Simulation summary

CaMg₄Sc (P6̄m2), keeping the CaMg₄Yb lattice / GGA-PBEsol / average nearest-neighbor distance ⟨dNN⟩: 3.181 Å / average of the 16 shortest interatomic distances from the Sc site: 3.632 Å